DFT results

formula; space group; theory; result
K4ScCr2F12; I41; r²SCAN+U; ΔE_f -3.29 eV atom⁻¹
RuVO5; Imma; r²SCAN+U; "maximum local magnetic moment 0.89 μB; J_s 0.00 T; min(E_non-FM) − E_FM -83 meV per magnetic atom"
Nb2I7; C2; r²SCAN+rVV10; "maximum local magnetic moment 0.80 μB; J_s 0.00 T; min(E_non-FM) − E_FM -2 meV per magnetic atom"
HfZr2TaTe2; P4mm; r²SCAN+rVV10; calculated band-gap energy 0.00 eV